Calculations on a (0001)-oriented surface of Mg2PtSn (P6_3/mmc) (4.2 Å slab) with r2SCAN yield a surface energy per unit area of 1.00 J m-2.